crystal, case, method, remark, average Ta nearest-neighbor distance [Å], distance from Ta to its closest neighboring atom [Å], max. Ta NN distance [Å], distance of Ta from the ideal lattice position [Å], mean bond distance between the atom to be replaced and its first neighbours in the perfect host crystal [Å], ⟨Δa/a⟩ expected on full cell relaxation [%]
MgZnO2 (Pmc21) with Ta on 6.25% of the Zn sites (1.3×10²¹ cm⁻³), "ordered alloy, periodic array of neutral dopants, at the undoped r2SCAN lattice, site symmetry m", r²SCAN, "not checked against measurements; another form is close in energy, and other methods may prefer it", 1.937, 1.881, 2.002, 0.19, 1.982, 0.817